## fluorine-terminated (101) surface of α-cristobalite SiO2 with 4.9 F atoms/nm², intact adsorbed ZrCl4, coverage 0.61 per nm²
r²SCAN on r²SCAN+rVV10 geometries results
ΔE_vac (adsorbate-covered minus adsorbate-free surface): 0.24 eV